## CaPdAg4 intermetallic (F-43m), +0.5% biaxial strain in the (111) plane
SCAN+rVV10 results
volume: 18.8 Å3/atom